Simulation summary

## Ca3BiP (C2/m)
r2SCAN+rVV10 results
mh at 2° to the (100) plane normal: 0.15 m_e
effective mass of holes at 2° to the c-axis: 0.57 m_e
effective mass of holes in the b direction: 0.79 m_e

## Ca₁₁InP₉ (Iba2)
DFT-r2SCAN results
hole effective mass along the a axis: 0.34 m_e
hole effective mass along c: 0.54 m_e
effective mass of holes in the b direction: 1.6 m_e

## Na₃TmSi₂O₇ (P6₃)
DFT-r2SCAN results
m* of holes parallel to the (001) plane: 35 m_e
hole effective mass along c: 11 m_e

## BaCaGeO₄ (P2₁/m)
DFT-r2SCAN results
effective mass of holes in the b direction: 1.1 m_e
effective mass of holes at an angle of 10° to [101]: 22 m_e

## C₁₆H₁₁Cl₂NOS (P-1)
r2SCAN+rVV10 results
effective mass of holes at 3° to the ac-plane normal: 22 m_e

## CsPdScCl6 (P312)
r2SCAN+rVV10 results
m* of holes parallel to the (001) plane: 8.8 m_e
hole effective mass along c: 19 m_e

## alunite (KAl₃(SO₄)₂(OH)₆)
DFT-r2SCAN results
m* of holes parallel to the (001) plane: 1.9 m_e
hole effective mass along c: 9.7 m_e

## CsBiCuCl₆ (C2)
r2SCAN+rVV10 results
effective mass of holes in the b direction: 9.2 m_e
mh at 12° to the (100) plane normal: 9.3 m_e
effective mass of holes at 12° to the c-axis: 16 m_e